First-principles data

When ordered Sn0.375Si0.625 (R3m) is calculated with DFT-PBE, the lattice constant a is 4.186 Å and the lattice constant c is 41.10 Å.
When Vac(Nb)^{0} in Li2NbO6Ta (R3) (40-atom cell, from the pure elements) is calculated with PW91 (remark: doubtful: it includes the strain energy of another functional's geometry), the formation energy is 17.77 eV.
When a (110)-oriented surface of zinc-blende HgSe (11.1 Å film) is calculated with MACE-MPA-0 (machine-learned potential), the surface energy is 0.13 J/m2.
When Cl(O) in inverse perovskite Ca3OPb (1 in 7) is calculated with DFT-PBEsol, the substitution energy is 3.76 eV.
When a (11-20)-oriented surface of CdSeTeZn (R3m) (8.6 Å film) is calculated with DFT-HSE06, the calculated smallest direct gap is 2.426 eV.
When Al2AsInP2 (Imm2) is calculated with PET-OMat-S (machine-learned potential) (remark: without LO-TO splitting), the highest zone-center phonon frequency is 419 cm-1.
We ran MACE-MPA-0 (machine-learned potential) on C4Si3Ta (P-43m) and found that its transverse speed of sound in a polycrystal is 3.765 km/s and its elastic Debye temperature is 554.0 K.
When AlAs6Ga4In (Cm) is calculated with DFT (LDA), the formation energy is -0.33 eV/atom.
We ran PW91 on Ba2NbO6Ru (Fm-3m) and found that its net magnetic moment is 0.10 μB/atom.
When a 2D slab of MgO2Pb (P4mm) (2 layers) is calculated with rev-vdW-DF2, the calculated smallest direct gap is 1.569 eV.
We ran MACE-MPA-0 (machine-learned potential) on LaNiZn (P-62m) and found that its formation energy is -0.39 eV/atom.
When a (110)-oriented surface of ordered W0.5Mo0.5N (Pmm2) (5.0 Å film) is calculated with DFT (LDA), the density of states within about 0.2 eV of the Fermi level is 0.556 states/eV per atom.